the gas-phase dissociative ionization e⁻ + Ge(O)H2 → GeH2 + O⁺ + 2 e⁻ / CCSD(T)//ωB97X-D3(BJ) (remark: not checked against measurements) / thermochemical threshold energy at 0 K 18.13 eV
gas-phase ion-pair formation e⁻ + Rh(EtCp)2 → Rh(EtCp)⁺ + EtCp⁻ + e⁻ / B2GP-PLYP-D3(BJ)//ωB97X-D3(BJ) (remark: not checked against measurements) / thermochemical threshold energy at 0 K 8.66 eV
the gas-phase dissociative ionization e⁻ + SH(OEt) → S(OEt)⁺ + H + 2 e⁻ / ωB97M-V//ωB97X-D3(BJ) (remark: not checked against measurements) / thermochemical threshold energy at 0 K 11.91 eV
the gas-phase dissociative ionization e⁻ + SF3Br → SF2Br⁺ + F + 2 e⁻ / ωB97M-V//ωB97X-D3(BJ) (remark: not checked against measurements) / thermochemical threshold energy at 0 K 11.73 eV
the gas-phase dissociative electron attachment e⁻ + EtNH2 → NHEt + H⁻, parent molecule: ethylamine / CCSD(T)//ωB97X-D3(BJ) (remark: not checked against measurements) / thermochemical threshold energy at 0 K 3.48 eV
gas-phase dissociative attachment (e + SiH$_{2}$(CF$_{3}$) → CF$_{3}$⁻ + SiH$_{2}$) / B2GP-PLYP-D3(BJ)//ωB97X-D3(BJ) (remark: not checked against measurements) / thermochemical threshold energy at 0 K 0.97 eV
gas-phase dissociative ionization e⁻ + SeH(iPr) → SeH + iPr⁺ + 2 e⁻ / ωB97M-V//ωB97X-D3(BJ) (remark: not checked against measurements) / thermochemical threshold energy at 0 K 9.76 eV
polar dissociation of an isolated RhClBr molecule to RhBr⁺ and Cl⁻ by electron impact / CCSD(T)//ωB97X-D3(BJ) (remark: not checked against measurements) / thermochemical threshold energy at 0 K 8.28 eV